compound  symmetry  system  theory  remark  lowest zone-centre optic mode frequency (negative when imaginary) [cm^-1]
O6 Sn1 Sr1 Ti2  Fm-3m  -  MACE-MPA-0+D3(BJ) (machine-learned potential)  -  -154.4
Nb2WMoS8  Pmm2  -  GFN1-xTB (tight binding)  doubtful: it relaxed to a cell whose proportions differ from the given one's by over 8%  25.78
Co3 Mn2 Pd1  P3m1  -  MACE-MPA-0 (machine-learned potential)  -  58.38
Co2 Ge1 Pd1  Fm-3m  -  SevenNet-l3i5 (machine-learned potential)  -  175.4
Hf1 Pt1 S2 Se2  Pm  -  PET-OMat-S+D3(BJ) (machine-learned potential)  -  64.35
Ge3 Ir1 La1  I4mm  under an applied pressure of 6 GPa  r2SCAN meta-GGA  -  100.5
C3 Hf1 N3 Ti5  Pm  -  GFN1-xTB (tight binding)  -  105.6
Ge1 Se1  -  freestanding sheet, ε_biax = +1.5% in plane  PET-OMat-S (machine-learned potential)  -  68.98
ZrWSi4  P2  -  MACE-MPA-0 (machine-learned potential)  -  92.61
Ti1 W1  P21/m  (001) biaxial strain, ε = +1.5%  EAM (force field)  -  92.52
Cd1 Na2 Sn1  P63/mmc  -  BLYP  -  31.73
Au1 Pd3 Sn4  C2/m  -  PET-OMat-S (machine-learned potential)  -  51.38